DFT results

formula & symmetry & functional & net spin moment [μB per atom] \\
\hline
MnNiO7V2 & No. 5 & r2SCAN meta-GGA & 0.6 \\